Pt3In [P63/mmc], neutral In vacancy, 24-atom cell by GGA-PBEsol -> electronic DOS in a window of about ±0.4 eV centered on the Fermi energy 0.841 states/eV per atom
V-Mo compound V10Mo [C2/m] by r2SCAN+D3(BJ)-ATM -> volume per atom 13.3 Å³/atom
Mo3WCr2Pd2N2 [Fmmm] by GGA-PBEsol -> ΔH_f -0.22 eV/atom
Sc-Ir compound Sc2Ir [Fd-3m], Ru dopant on an Ir site (Ru_Ir), 1 out of 8 by r²SCAN -> lattice parameter a 12.27 Å, average bond length at the dopant site (12 nearest neighbors) 2.939 Å, relative change in volume per atom -0.143 %
strontium iron rhodium arsenide (SrFeRhAs2) [I-4m2], neutral vacancy on the Sr sublattice (V_Sr), 25-atom host supercell by MS-B86bl -> electronic DOS in a window of about ±0.4 eV centered on the Fermi energy 0.438 states/eV per atom
Mn-Co-Sn compound MnCoSn4, (100) film, ~10 Å thick, outermost Sn replaced by Al by r²SCAN -> electronic DOS in a window of about ±0.2 eV centered on the Fermi energy 0.530 states/eV per atom, spin polarization near the Fermi level -21.90 %, highest spin magnetic moment among all atomic sites 4.216 μ_B
cadmium mercury sulfide (Cd2HgS3) [Cm], neutral vacancy on the Hg sublattice (V_Hg) (site 2 of 2), 36-atom host supercell by GGA-PBEsol -> average outward relaxation of the first-neighbor shell around the defect -0.145 Å, largest displacement magnitude among host-lattice atoms 0.157 Å
1T-VS2, Sb dopant on a S site (Sb_S), 1 out of 18 by rVV10 -> substitution energy E_sub 1.38 eV
Nb-V compound NbV5 [P-3m1], (10-10) surface plane, 3.7 Å thick film by AM05 -> electronic DOS in a window of about ±0.2 eV centered on the Fermi energy 1.710 states/eV per atom
Ca-La-Pt-In compound CaLaPt4In2 [P-6m2], Fe dopant on a Pt site (Fe_Pt) (next to 3 Ca, 3 In, 1 La and 4 Pt), 1 out of 16 by r²SCAN -> lattice parameter a 4.611 Å, cell parameter along the c axis 9.214 Å, average bond length at the dopant site (11 nearest neighbors) 2.949 Å, relative change in volume per atom 0.222 %
BaFeTeO6 [P312], (11-20) surface plane, 5.1 Å thick film by r2SCAN+rVV10 -> ionisation energy 6.95 eV
calcium gold gallium germanide (CaAu2GaGe) [P4/nmm] by r²SCAN -> electronic DOS in a window of about ±0.4 eV centered on the Fermi energy 0.391 states/eV per atom